r²SCAN+rVV10 run on monoclinic TaMo2Te6 (C2/m) finished: shear modulus G = 20.3 GPa, Young's modulus (Y) = 51.2 GPa, Poisson's ratio (μ) = 0.26, calculated density = 7.94 g/cm3, K = 28.0 GPa, A^U = 6.3
r2SCAN run on monoclinic Sc6Sb2Te3Se (C2/m) finished: shear modulus G = 40.0 GPa, Young's modulus (Y) = 101 GPa, Poisson's ratio (μ) = 0.26, calculated density = 5.47 g/cm3, K = 69.0 GPa, A^U = 0.94
r2SCAN run on monoclinic K2Pt(NO2)4Cl2 (P21/c) finished: shear modulus G = 6.2 GPa, Young's modulus (Y) = 16.4 GPa, Poisson's ratio (μ) = 0.33, calculated density = 3.06 g/cm3, K = 14.8 GPa, A^U = 7.2
r2SCAN run on Zr4N5 (I4/m) finished: shear modulus G = 129 GPa, Young's modulus (Y) = 322 GPa, Poisson's ratio (μ) = 0.25, calculated density = 6.15 g/cm3, K = 207 GPa, A^U = 0.20
r2SCAN run on hexagonal Y3Rh2AuIn3 (P-62m) finished: shear modulus G = 26.7 GPa, Young's modulus (Y) = 73.7 GPa, Poisson's ratio (μ) = 0.38, calculated density = 8.61 g/cm3, K = 101 GPa, A^U = 1.6
r2SCAN run on monoclinic Rb4Tc6S13 (C2/c) finished: shear modulus G = 12.0 GPa, Young's modulus (Y) = 31.6 GPa, Poisson's ratio (μ) = 0.32, calculated density = 3.92 g/cm3, K = 28.0 GPa, A^U = 2.5
r2SCAN run on tetragonal La2Cu2AsO2Te (P4mm) finished: shear modulus G = 38.6 GPa, Young's modulus (Y) = 98.9 GPa, Poisson's ratio (μ) = 0.28, calculated density = 6.83 g/cm3, K = 73.1 GPa, A^U = 0.35
r2SCAN run on Hf4Bi2AsP (P-3m1) finished: shear modulus G = 62.6 GPa, Young's modulus (Y) = 159 GPa, Poisson's ratio (μ) = 0.27, calculated density = 11.8 g/cm3, K = 116 GPa, A^U = 0.92
r²SCAN+rVV10 run on monoclinic C10H14O3S2 (P21) finished: shear modulus G = 5.2 GPa, Young's modulus (Y) = 13.6 GPa, Poisson's ratio (μ) = 0.32, calculated density = 1.51 g/cm3, K = 12.4 GPa, A^U = 0.69
r2SCAN run on quaternary Heusler MnFeCoSi finished: shear modulus G = 132 GPa, Young's modulus (Y) = 335 GPa, Poisson's ratio (μ) = 0.27, calculated density = 7.63 g/cm3, K = 238 GPa, A^U = 0.68
r2SCAN run on PrCuPb (P63/mmc) finished: shear modulus G = 42.3 GPa, Young's modulus (Y) = 106 GPa, Poisson's ratio (μ) = 0.25, calculated density = 9.15 g/cm3, K = 66.1 GPa, A^U = 0.38
r²SCAN+rVV10 run on trigonal Mg2In2S5 (P-3m1) finished: shear modulus G = 20.0 GPa, Young's modulus (Y) = 52.0 GPa, Poisson's ratio (μ) = 0.30, calculated density = 3.64 g/cm3, K = 41.1 GPa, A^U = 1.5
r2SCAN run on Mg3Zr5 (Pmm2) finished: shear modulus G = 28.2 GPa, Young's modulus (Y) = 74.3 GPa, Poisson's ratio (μ) = 0.32, calculated density = 4.78 g/cm3, K = 67.9 GPa, A^U = 4.8
r2SCAN run on monoclinic SrPt4P6 (C2/c) finished: shear modulus G = 78.7 GPa, Young's modulus (Y) = 202 GPa, Poisson's ratio (μ) = 0.28, calculated density = 9.15 g/cm3, K = 154 GPa, A^U = 0.74
r2SCAN run on monoclinic Sc2Pd2Ga3Al (Cm) finished: shear modulus G = 56.1 GPa, Young's modulus (Y) = 145 GPa, Poisson's ratio (μ) = 0.29, calculated density = 6.63 g/cm3, K = 116 GPa, A^U = 0.63
r2SCAN run on tetragonal YbB2C (P42/mbc) finished: shear modulus G = 138 GPa, Young's modulus (Y) = 324 GPa, Poisson's ratio (μ) = 0.17, calculated density = 8.20 g/cm3, K = 156 GPa, A^U = 0.42
r2SCAN run on IrPdGe2 (Pmn21) finished: shear modulus G = 81.4 GPa, Young's modulus (Y) = 211 GPa, Poisson's ratio (μ) = 0.29, calculated density = 11.7 g/cm3, K = 168 GPa, A^U = 0.22
r2SCAN run on orthorhombic YTi2Si4 (Immm) finished: shear modulus G = 73.9 GPa, Young's modulus (Y) = 185 GPa, Poisson's ratio (μ) = 0.25, calculated density = 4.26 g/cm3, K = 122 GPa, A^U = 0.34
r2SCAN run on orthorhombic Ba13Sr3 (Amm2) finished: shear modulus G = 6.2 GPa, Young's modulus (Y) = 15.2 GPa, Poisson's ratio (μ) = 0.22, calculated density = 3.27 g/cm3, K = 9.1 GPa, A^U = 0.29
r2SCAN run on tetragonal CaLaAlO4 (I4mm) finished: shear modulus G = 90.5 GPa, Young's modulus (Y) = 230 GPa, Poisson's ratio (μ) = 0.27, calculated density = 5.30 g/cm3, K = 169 GPa, A^U = 0.43
r2SCAN run on hexagonal CaPt2 (P63/mmc) finished: shear modulus G = 53.0 GPa, Young's modulus (Y) = 142 GPa, Poisson's ratio (μ) = 0.34, calculated density = 12.7 g/cm3, K = 145 GPa, A^U = 0.70
r2SCAN run on Y4Mg3Ni2 (P2/m) finished: shear modulus G = 24.6 GPa, Young's modulus (Y) = 63.3 GPa, Poisson's ratio (μ) = 0.29, calculated density = 4.19 g/cm3, K = 49.3 GPa, A^U = 0.56
r2SCAN run on ZrCuSi (Pnma) finished: shear modulus G = 91.8 GPa, Young's modulus (Y) = 230 GPa, Poisson's ratio (μ) = 0.25, calculated density = 6.56 g/cm3, K = 156 GPa, A^U = 0.23
r2SCAN run on Ni8GaGe2 (Immm) finished: shear modulus G = 73.2 GPa, Young's modulus (Y) = 195 GPa, Poisson's ratio (μ) = 0.33, calculated density = 8.93 g/cm3, K = 189 GPa, A^U = 0.96